Relaxed structures from a DFT study of S on Ge's site at the 30° Shockley partial in Ge (Fd-3m)

They can include metastable forms and reference structures, such as a clean host or a free molecule. Learned potentials proposed many of the starting structures, and made any amorphous part.

The defect in the perfect supercell (Ge575S), relaxed in r2SCAN:
576
Lattice="20.8635 -19.6703 0 20.8635 19.6703 0 0 0 16.0607" pbc="T T T"
Ge 20.864 -17.211 0
Ge 23.182 -16.392 0
Ge 16.227 -13.933 0
Ge 23.182 -13.934 0.001
Ge 18.545 -13.114 0
Ge 25.5 -13.114 0
Ge 11.591 -10.654 0
Ge 18.545 -10.655 0
Ge 25.499 -10.655 0
Ge 13.909 -9.835 0
Ge 20.863 -9.835 0
Ge 27.819 -9.836 0
Ge 13.909 -7.376 0
Ge 20.862 -7.377 0
Ge 9.273 -6.556 0
Ge 16.227 -6.557 0
Ge 23.18 -6.557 0
Ge 30.138 -6.551 0.01
Ge 9.273 -4.098 0
Ge 16.227 -4.099 0
Ge 23.18 -4.099 0
Ge 30.13 -4.093 -0.002
Ge 37.095 -4.093 0.009
Ge 4.637 -3.277 -0.001
Ge 11.591 -3.278 0
Ge 18.545 -3.279 0.001
Ge 25.497 -3.277 0.001
Ge 32.448 -3.279 0.011
Ge 4.637 -0.819 0
Ge 11.591 -0.82 0
Ge 18.546 -0.821 0.001
Ge 25.498 -0.819 0
Ge 39.411 -0.818 0.001
Ge 0.002 0.001 0.001
Ge 6.955 0 0
Ge 13.909 -0.001 0
Ge 20.863 -0.001 0
Ge 27.815 0.002 0.001
Ge 34.773 -0.001 0
Ge 6.954 2.458 0
Ge 13.91 2.457 0
Ge 20.864 2.458 0.001
Ge 27.817 2.46 0
Ge 34.772 2.459 0
Ge 9.273 3.277 0.001
Ge 16.228 3.276 0.001
Ge 23.182 3.278 0
Ge 30.135 3.28 0
Ge 37.091 3.279 0
Ge 9.271 5.734 0.001
Ge 16.23 5.733 0.001
Ge 23.183 5.737 0
Ge 30.136 5.739 -0.001
Ge 11.591 6.55 0.001
Ge 18.547 6.553 0.001
Ge 25.501 6.558 0
Ge 32.454 6.558 0
Ge 11.588 9.009 0.009
Ge 18.551 9.012 0.003
Ge 25.501 9.016 0
Ge 13.909 9.815 0.001
Ge 20.867 9.835 0
Ge 27.819 9.837 0
Ge 20.868 12.293 0.001
Ge 27.819 12.295 0
Ge 16.244 13.12 0.001
Ge 23.184 13.115 0
Ge 23.183 15.573 0
Ge 18.551 16.394 0.001
Ge 13.955 12.259 0.064
Ge 19.704 -16.391 2.008
Ge 19.704 -13.933 2.008
Ge 26.658 -13.934 2.008
Ge 15.068 -13.113 2.008
Ge 22.022 -13.114 2.008
Ge 15.068 -10.654 2.007
Ge 22.022 -10.655 2.008
Ge 28.974 -10.658 2.009
Ge 10.432 -9.834 2.008
Ge 17.386 -9.835 2.008
Ge 24.34 -9.835 2.008
Ge 10.432 -7.376 2.007
Ge 17.386 -7.376 2.007
Ge 24.339 -7.377 2.007
Ge 31.294 -7.383 2.013
Ge 12.749 -6.556 2.007
Ge 19.704 -6.558 2.008
Ge 26.657 -6.557 2.007
Ge 33.607 -6.552 2.014
Ge 5.796 -4.098 2.007
Ge 12.75 -4.098 2.007
Ge 19.704 -4.099 2.008
Ge 26.657 -4.098 2.007
Ge 33.619 -4.094 2.013
Ge 8.114 -3.278 2.007
Ge 15.068 -3.278 2.007
Ge 22.021 -3.279 2.008
Ge 28.974 -3.277 2.011
Ge 35.935 -3.273 2.015
Ge 1.162 -0.819 2.008
Ge 8.114 -0.82 2.007
Ge 15.068 -0.82 2.007
Ge 22.022 -0.82 2.008
Ge 28.976 -0.818 2.007
Ge 35.933 -0.816 2.009
Ge 3.479 0.001 2.008
Ge 10.432 -0.001 2.008
Ge 17.386 0 2.008
Ge 24.34 0.001 2.008
Ge 31.294 0.002 2.007
Ge 38.252 0.002 2.009
Ge 3.478 2.459 2.008
Ge 10.432 2.456 2.008
Ge 17.387 2.457 2.008
Ge 24.341 2.459 2.008
Ge 31.294 2.462 2.008
Ge 38.25 2.46 2.008
Ge 5.795 3.278 2.008
Ge 12.75 3.275 2.008
Ge 19.704 3.277 2.008
Ge 26.659 3.279 2.008
Ge 33.612 3.279 2.008
Ge 12.751 5.733 2.009
Ge 19.706 5.735 2.008
Ge 26.66 5.738 2.008
Ge 33.613 5.738 2.007
Ge 15.07 6.549 2.011
Ge 8.113 6.554 2.009
Ge 22.024 6.556 2.008
Ge 28.977 6.558 2.008
Ge 15.074 9.01 2.014
Ge 22.025 9.015 2.008
Ge 28.977 9.016 2.007
Ge 10.428 9.831 2.014
Ge 17.388 9.834 2.009
Ge 24.342 9.836 2.008
Ge 17.393 12.29 2.014
Ge 24.342 12.294 2.008
Ge 19.712 13.115 2.011
Ge 26.659 13.115 2.008
Ge 19.709 15.573 2.009
Ge 22.025 16.394 2.008
Ge 20.864 -17.211 4.015
Ge 23.182 -16.392 4.015
Ge 16.227 -13.932 4.015
Ge 23.181 -13.934 4.016
Ge 18.544 -13.113 4.015
Ge 25.499 -13.114 4.015
Ge 11.591 -10.654 4.015
Ge 18.544 -10.655 4.015
Ge 25.498 -10.656 4.016
Ge 13.908 -9.834 4.015
Ge 20.862 -9.835 4.016
Ge 27.815 -9.836 4.016
Ge 13.908 -7.376 4.015
Ge 20.862 -7.377 4.016
Ge 27.815 -7.378 4.015
Ge 9.273 -6.556 4.015
Ge 16.225 -6.556 4.015
Ge 23.18 -6.557 4.015
Ge 30.132 -6.556 4.017
Ge 9.273 -4.098 4.015
Ge 16.227 -4.098 4.015
Ge 23.181 -4.099 4.015
Ge 30.135 -4.098 4.016
Ge 37.095 -4.098 4.019
Ge 4.638 -3.278 4.015
Ge 11.591 -3.279 4.015
Ge 18.544 -3.279 4.015
Ge 25.499 -3.278 4.015
Ge 32.452 -3.275 4.018
Ge 4.638 -0.82 4.015
Ge 11.591 -0.821 4.015
Ge 18.545 -0.821 4.015
Ge 25.499 -0.82 4.016
Ge 32.454 -0.817 4.015
Ge 39.411 -0.818 4.016
Ge 0.002 0.001 4.016
Ge 6.956 0 4.015
Ge 13.909 -0.001 4.015
Ge 20.862 0 4.016
Ge 27.817 0.001 4.015
Ge 34.772 0.003 4.016
Ge 6.955 2.458 4.015
Ge 13.91 2.457 4.015
Ge 20.864 2.458 4.016
Ge 27.818 2.459 4.015
Ge 34.772 2.461 4.016
Ge 9.273 3.276 4.016
Ge 16.228 3.274 4.018
Ge 23.181 3.279 4.015
Ge 30.135 3.281 4.016
Ge 37.09 3.28 4.016
Ge 9.273 5.734 4.016
Ge 16.23 5.731 4.018
Ge 23.183 5.737 4.015
Ge 30.136 5.739 4.016
Ge 11.59 6.553 4.016
Ge 18.546 6.555 4.016
Ge 25.5 6.558 4.015
Ge 32.454 6.558 4.015
Ge 11.592 9.011 4.018
Ge 18.548 9.014 4.017
Ge 25.501 9.016 4.015
Ge 13.909 9.834 4.015
Ge 20.865 9.835 4.016
Ge 27.818 9.837 4.015
Ge 13.914 12.291 4.013
Ge 20.87 12.293 4.018
Ge 27.819 12.295 4.014
Ge 16.228 13.114 4.016
Ge 23.186 13.114 4.018
Ge 23.184 15.573 4.016
Ge 18.549 16.394 4.016
Ge 19.704 -16.391 6.023
Ge 19.703 -13.933 6.023
Ge 26.658 -13.934 6.023
Ge 15.067 -13.112 6.023
Ge 22.021 -13.114 6.023
Ge 15.068 -10.654 6.023
Ge 22.021 -10.656 6.023
Ge 28.975 -10.656 6.023
Ge 10.432 -9.834 6.023
Ge 17.385 -9.834 6.023
Ge 24.338 -9.835 6.023
Ge 10.432 -7.376 6.022
Ge 17.384 -7.376 6.022
Ge 24.339 -7.377 6.022
Ge 31.295 -7.378 6.021
Ge 12.75 -6.557 6.023
Ge 19.701 -6.556 6.023
Ge 26.657 -6.557 6.022
Ge 33.612 -6.555 6.021
Ge 5.797 -4.098 6.023
Ge 12.75 -4.099 6.022
Ge 19.704 -4.098 6.022
Ge 26.658 -4.099 6.022
Ge 33.614 -4.097 6.021
Ge 8.114 -3.278 6.023
Ge 15.068 -3.279 6.023
Ge 22.022 -3.279 6.023
Ge 28.975 -3.277 6.023
Ge 35.931 -3.276 6.023
Ge 1.161 -0.819 6.023
Ge 8.115 -0.82 6.022
Ge 15.069 -0.821 6.022
Ge 22.022 -0.82 6.022
Ge 28.977 -0.819 6.023
Ge 35.932 -0.818 6.023
Ge 3.478 0 6.023
Ge 10.433 -0.001 6.023
Ge 17.387 -0.004 6.024
Ge 24.339 0.001 6.022
Ge 31.294 0.002 6.022
Ge 38.25 0.001 6.023
Ge 3.477 2.459 6.023
Ge 10.432 2.457 6.023
Ge 17.388 2.454 6.024
Ge 24.341 2.459 6.022
Ge 31.295 2.461 6.022
Ge 38.249 2.46 6.023
Ge 5.795 3.278 6.023
Ge 12.75 3.276 6.023
Ge 19.704 3.277 6.024
Ge 26.658 3.279 6.022
Ge 33.612 3.281 6.023
Ge 12.751 5.735 6.023
Ge 19.706 5.736 6.023
Ge 26.66 5.737 6.022
Ge 33.613 5.739 6.022
Ge 8.113 6.555 6.023
Ge 15.069 6.555 6.023
Ge 22.024 6.556 6.024
Ge 28.976 6.561 6.022
Ge 15.069 9.015 6.024
Ge 22.024 9.015 6.023
Ge 28.977 9.018 6.022
Ge 10.429 9.834 6.023
Ge 17.387 9.835 6.024
Ge 24.342 9.836 6.023
Ge 17.387 12.293 6.025
Ge 24.346 12.294 6.024
Ge 19.706 13.114 6.023
Ge 26.663 13.114 6.024
Ge 19.707 15.572 6.023
Ge 22.025 16.393 6.023
Ge 20.863 -17.211 8.03
Ge 23.181 -16.392 8.03
Ge 16.227 -13.932 8.03
Ge 23.18 -13.934 8.03
Ge 18.544 -13.113 8.03
Ge 25.498 -13.114 8.03
Ge 11.591 -10.654 8.03
Ge 18.544 -10.655 8.03
Ge 25.497 -10.656 8.03
Ge 13.909 -9.834 8.031
Ge 20.862 -9.835 8.031
Ge 27.815 -9.835 8.029
Ge 13.909 -7.376 8.03
Ge 20.86 -7.377 8.028
Ge 27.814 -7.377 8.029
Ge 9.274 -6.556 8.031
Ge 16.227 -6.557 8.03
Ge 23.177 -6.557 8.028
Ge 30.131 -6.556 8.024
Ge 9.273 -4.098 8.03
Ge 16.227 -4.099 8.03
Ge 23.18 -4.099 8.03
Ge 30.135 -4.098 8.029
Ge 37.093 -4.097 8.029
Ge 4.638 -3.278 8.03
Ge 11.591 -3.279 8.03
Ge 18.545 -3.28 8.031
Ge 25.497 -3.277 8.029
Ge 32.451 -3.274 8.025
Ge 4.638 -0.819 8.03
Ge 11.592 -0.821 8.03
Ge 18.547 -0.823 8.031
Ge 25.498 -0.819 8.029
Ge 32.453 -0.816 8.029
Ge 39.41 -0.818 8.03
Ge 0.001 0.001 8.03
Ge 6.955 0 8.03
Ge 13.909 -0.001 8.03
Ge 20.863 -0.001 8.03
Ge 27.816 0.002 8.029
Ge 34.771 0.003 8.029
Ge 6.955 2.458 8.03
Ge 13.91 2.457 8.03
Ge 20.865 2.457 8.03
Ge 27.818 2.46 8.03
Ge 34.772 2.461 8.03
Ge 9.273 3.277 8.03
Ge 16.228 3.277 8.03
Ge 23.182 3.278 8.03
Ge 30.134 3.283 8.028
Ge 37.09 3.28 8.03
Ge 9.272 5.735 8.03
Ge 16.229 5.735 8.03
Ge 23.184 5.736 8.03
Ge 30.136 5.74 8.028
Ge 11.59 6.554 8.03
Ge 18.546 6.556 8.031
Ge 25.501 6.557 8.03
Ge 32.454 6.558 8.03
Ge 11.591 9.012 8.028
Ge 18.546 9.015 8.031
Ge 25.502 9.015 8.03
Ge 13.908 9.836 8.034
Ge 20.864 9.836 8.03
Ge 27.819 9.836 8.03
Ge 13.91 12.293 8.034
Ge 20.865 12.294 8.03
Ge 27.821 12.294 8.031
Ge 16.226 13.115 8.034
Ge 23.184 13.114 8.03
Ge 23.183 15.572 8.03
Ge 18.548 16.394 8.03
Ge 19.704 -16.391 10.038
Ge 19.703 -13.933 10.038
Ge 26.657 -13.934 10.038
Ge 15.068 -13.112 10.038
Ge 22.021 -13.114 10.038
Ge 15.068 -10.654 10.038
Ge 22.021 -10.655 10.038
Ge 28.973 -10.658 10.036
Ge 10.432 -9.835 10.038
Ge 17.386 -9.835 10.038
Ge 24.339 -9.835 10.038
Ge 10.433 -7.376 10.038
Ge 17.386 -7.377 10.038
Ge 24.336 -7.377 10.035
Ge 31.288 -7.383 10.031
Ge 12.75 -6.557 10.039
Ge 19.704 -6.558 10.039
Ge 26.652 -6.555 10.034
Ge 33.597 -6.545 10.032
Ge 5.796 -4.098 10.037
Ge 12.75 -4.098 10.038
Ge 19.704 -4.1 10.038
Ge 26.655 -4.097 10.037
Ge 33.617 -4.089 10.031
Ge 8.114 -3.278 10.038
Ge 15.068 -3.279 10.038
Ge 22.021 -3.279 10.038
Ge 28.972 -3.275 10.033
Ge 35.934 -3.272 10.034
Ge 1.161 -0.818 10.038
Ge 8.114 -0.82 10.038
Ge 15.069 -0.821 10.037
Ge 22.023 -0.821 10.037
Ge 28.975 -0.816 10.036
Ge 35.933 -0.815 10.037
Ge 3.478 0.001 10.038
Ge 10.432 -0.001 10.038
Ge 17.387 -0.001 10.037
Ge 24.34 0 10.037
Ge 31.291 0.007 10.034
Ge 38.252 0.002 10.038
Ge 3.477 2.459 10.038
Ge 10.432 2.457 10.038
Ge 17.387 2.457 10.038
Ge 24.341 2.458 10.037
Ge 31.294 2.464 10.034
Ge 38.25 2.46 10.038
Ge 5.795 3.278 10.038
Ge 12.75 3.276 10.038
Ge 19.705 3.277 10.037
Ge 26.658 3.279 10.038
Ge 33.612 3.28 10.038
Ge 12.751 5.733 10.036
Ge 19.706 5.735 10.037
Ge 26.66 5.738 10.037
Ge 33.614 5.738 10.038
Ge 8.112 6.554 10.038
Ge 15.068 6.552 10.04
Ge 22.024 6.556 10.037
Ge 28.978 6.558 10.038
Ge 15.069 9.017 10.04
Ge 22.025 9.014 10.037
Ge 28.978 9.016 10.037
Ge 10.427 9.83 10.034
Ge 17.386 9.835 10.042
Ge 24.342 9.835 10.037
Ge 17.385 12.293 10.041
Ge 24.342 12.294 10.038
Ge 19.708 13.116 10.04
Ge 26.66 13.114 10.037
Ge 19.708 15.573 10.037
Ge 22.025 16.394 10.038
Ge 20.863 -17.211 12.046
Ge 23.181 -16.392 12.046
Ge 16.227 -13.933 12.046
Ge 23.18 -13.933 12.046
Ge 18.545 -13.113 12.046
Ge 25.499 -13.114 12.046
Ge 11.591 -10.655 12.046
Ge 18.545 -10.655 12.046
Ge 25.498 -10.656 12.046
Ge 13.909 -9.835 12.046
Ge 20.863 -9.835 12.046
Ge 27.817 -9.836 12.045
Ge 13.909 -7.377 12.046
Ge 20.863 -7.378 12.046
Ge 27.811 -7.379 12.043
Ge 9.273 -6.556 12.045
Ge 16.227 -6.557 12.046
Ge 23.181 -6.557 12.045
Ge 30.127 -6.548 12.028
Ge 9.273 -4.098 12.045
Ge 16.227 -4.099 12.045
Ge 23.18 -4.099 12.045
Ge 30.126 -4.091 12.047
Ge 37.095 -4.09 12.041
Ge 4.638 -3.277 12.045
Ge 11.591 -3.278 12.045
Ge 18.545 -3.279 12.046
Ge 25.497 -3.277 12.045
Ge 32.442 -3.272 12.029
Ge 4.637 -0.819 12.045
Ge 11.591 -0.82 12.045
Ge 18.545 -0.821 12.045
Ge 25.499 -0.819 12.045
Ge 32.454 -0.812 12.043
Ge 39.411 -0.817 12.045
Ge 0.001 0.002 12.046
Ge 6.955 0 12.045
Ge 13.909 -0.001 12.045
Ge 20.863 -0.001 12.045
Ge 27.815 0.002 12.045
Ge 34.772 0.001 12.045
Ge 6.954 2.458 12.045
Ge 13.91 2.457 12.045
Ge 20.864 2.457 12.045
Ge 27.818 2.46 12.045
Ge 34.773 2.46 12.046
Ge 9.272 3.276 12.046
Ge 16.228 3.275 12.046
Ge 23.182 3.278 12.045
Ge 30.136 3.279 12.045
Ge 37.091 3.279 12.046
Ge 9.271 5.734 12.045
Ge 16.23 5.732 12.045
Ge 23.183 5.737 12.045
Ge 30.137 5.738 12.045
Ge 11.59 6.549 12.045
Ge 18.548 6.554 12.046
Ge 25.5 6.558 12.045
Ge 32.454 6.557 12.046
Ge 11.585 9.008 12.04
Ge 18.55 9.012 12.045
Ge 25.501 9.016 12.045
Ge 20.867 9.835 12.045
Ge 27.819 9.837 12.045
Ge 13.95 12.263 11.97
Ge 20.869 12.293 12.045
Ge 27.819 12.295 12.045
Ge 23.185 13.114 12.046
Ge 23.183 15.573 12.045
Ge 18.552 16.396 12.045
Ge 13.904 9.818 12.057
Ge 16.24 13.124 12.058
Ge 31.217 -7.408 14.043
S 33.61 -6.557 14.042
Ge 33.615 -4.012 14.044
Ge 19.706 -16.389 14.054
Ge 19.706 -13.931 14.053
Ge 26.656 -13.937 14.052
Ge 15.068 -13.113 14.053
Ge 22.023 -13.112 14.054
Ge 15.068 -10.655 14.053
Ge 22.023 -10.654 14.054
Ge 28.972 -10.658 14.052
Ge 10.432 -9.834 14.053
Ge 17.386 -9.835 14.053
Ge 24.341 -9.834 14.054
Ge 10.432 -7.376 14.053
Ge 17.386 -7.377 14.053
Ge 24.341 -7.376 14.053
Ge 12.75 -6.557 14.053
Ge 19.703 -6.557 14.053
Ge 26.66 -6.556 14.052
Ge 5.797 -4.097 14.053
Ge 12.75 -4.098 14.053
Ge 19.703 -4.099 14.053
Ge 26.654 -4.098 14.053
Ge 8.114 -3.277 14.053
Ge 15.068 -3.279 14.053
Ge 22.021 -3.279 14.053
Ge 28.969 -3.273 14.054
Ge 35.949 -3.275 14.055
Ge 1.159 -0.82 14.053
Ge 8.114 -0.819 14.053
Ge 15.069 -0.821 14.053
Ge 22.022 -0.82 14.053
Ge 28.975 -0.815 14.053
Ge 35.932 -0.814 14.052
Ge 3.477 -0.001 14.053
Ge 10.432 0 14.053
Ge 17.387 -0.002 14.054
Ge 24.339 0.001 14.053
Ge 31.294 0 14.052
Ge 38.254 0.004 14.054
Ge 3.475 2.457 14.053
Ge 10.432 2.458 14.053
Ge 17.388 2.456 14.054
Ge 24.341 2.459 14.053
Ge 31.295 2.459 14.053
Ge 38.253 2.462 14.053
Ge 5.793 3.275 14.053
Ge 12.75 3.276 14.053
Ge 19.705 3.277 14.053
Ge 26.658 3.279 14.053
Ge 33.613 3.279 14.054
Ge 12.751 5.734 14.053
Ge 19.707 5.735 14.053
Ge 26.659 5.738 14.053
Ge 33.613 5.737 14.053
Ge 15.07 6.548 14.054
Ge 8.111 6.551 14.054
Ge 22.024 6.556 14.053
Ge 28.977 6.558 14.053
Ge 15.078 9.007 14.058
Ge 22.026 9.015 14.053
Ge 28.977 9.017 14.052
Ge 10.435 9.816 14.055
Ge 17.394 9.829 14.055
Ge 24.343 9.836 14.053
Ge 17.396 12.287 14.059
Ge 24.344 12.294 14.054
Ge 19.712 13.114 14.054
Ge 26.661 13.115 14.053
Ge 19.706 15.572 14.053
Ge 22.024 16.392 14.053
Ge 27.82 -7.379 16.056
Ge 32.456 -0.819 16.057
